First-principles data

formula  symmetry  case  measured  functional  remark  result
orthorhombic Mn1 S1  Cmc2_1, orthorhombic  under uniaxial strain of +0.5% in the [001] direction  -  PBEsol  -  net magnetic moment μ 0.00 μB per atom
trigonal Ga3 In1 Se2 Te2  P3m1, trigonal  under uniaxial strain of +1% in the [0001] direction  -  HSE06@PBE  doubtful: the step to a band edge, which was taken from another method's bands, may not hold here  calculated energy band gap 0.26 eV
Br1 Cu1  -  2D sheet  -  revTPSS  -  calculated energy band gap 1.72 eV
rhombohedral Al1 Cd1 Ga3 Mg1 Se8  R3m, rhombohedral  -  -  PBEsol  -  D_calc 5.213 g/cm3; average distance from each atom to its closest neighbor 2.572 Å; a-axis lattice constant 7.683 Å; length of lattice vector c 18.78 Å; mean distance d_avg of the 4 nearest atoms from the Se site 2.587 Å
3C-SiC  F-43m  +3% uniaxial strain along [110]  unstrained SiC (3C, F-43m): electronic permittivity 6.52; unstrained SiC (cubic, F-43m): refractive index 2.65 (at 589 nm)  PBE  -  lowest optical phonon frequency at Γ (imaginary shown as negative) 737.2 cm^-1; mean clamped-ion dielectric constant 7.085; directionally averaged long-wavelength refractive index 2.662
Ge1 Hg1 S2  -  2D sheet, same cell size and shape as HgGeSe2  -  LDA  doubtful  ionization potential 5.93 eV
orthorhombic O2 Pb1 Sn1  Cmc2_1, orthorhombic  at p = 1.5 GPa  -  r2SCAN+rVV10  -  orientationally averaged effective hole mass (harmonic average) 1.083 m_0
Ba2ZrTiO6  P4/mmm  -  -  PBE  -  calculated min. direct gap 2.037 eV
monoclinic Hf1 S1 Se1  P2/m, monoclinic  -  -  PET-MAD-S 1.6+D3(BJ) (machine-learned potential)  -  volume per atom 23.9 Å³/atom
trigonal Cd2 Hg1 S2 Se1  P3m1, trigonal  -  -  CHGNet 0.3.0 (machine-learned potential)  -  volume per atom 27.6 Å³/atom
cubic Ba1 Hg1  Pm-3m, cubic  +2% biaxial strain parallel to (001), zero out-of-plane strain  -  PBE+D4  doubtful  strain energy 5.689 meV atom⁻¹
orthorhombic Cd1 O3 Zn2  Imm2, orthorhombic  -0.75% biaxial strain parallel to (001)  -  PET-MAD-S 1.6 (machine-learned potential)  -  lowest optical phonon frequency at Γ (imaginary shown as negative) 76.60 cm^-1